Calculated properties

We ran r2SCAN+rVV10 on copper at the aluminum position in aluminum antimonide (space group F-43m, #216) and found that its distance from the Cu atom to its nearest neighbour, Sb (charge -1) is 2.52 Å and its displacement of the Cu atom from the lattice site (charge -1) is 0.01 Å.